Be2TeSe (Cmmm) by DFT-HSE06 (remark: doubtful: it includes the strain energy of another functional's geometry) => alloy formation enthalpy from the P42/mnm parent compounds BeSe and BeTe 22.68 meV atom⁻¹